Formula, Space group, Case, Method, Heat of formation [eV/atom]
O7Pd2Pr2, Fd-3m, -, r2SCAN meta-GGA, -2.00
HfN4Zr2, Cmcm, -, r2SCANh, -1.80
ordered W0.125Mo0.875P2O7, P-1, -, r2SCAN+U, -2.34
YPd3S4, Pm-3n, -, r2SCAN+rVV10, -1.05
AgInZr, P-6m2, -, r2SCAN meta-GGA, -0.25
LiPt2, Fd-3m, treated as non-magnetic, r2SCAN meta-GGA, -0.47
B4C4Nb7, Immm, -, r2SCAN meta-GGA, -0.76
TlBF4, Pnma, -, r2SCAN+rVV10, -2.84
CaSc2O4, Fd-3m, no spin, r2SCAN+U+rVV10, -3.75
Mo2Si3Ti3, P6_3/mcm, -, r2SCAN+rVV10, -0.69
Ba3Mn2O9Ru, R3m, -, r2SCAN meta-GGA, -2.42
F5OSSm3, Pm, -, r2SCAN meta-GGA, -4.07
Sc8C2N3, C2/m, -, r2SCAN meta-GGA, -1.26
fcc Cu, -, -, r2SCAN meta-GGA, 0.00
Ba4Nb2O9, P321, -, HSE06 hybrid DFT, -3.00
Zr5In3, P63/mcm, -, r2SCAN meta-GGA, -0.34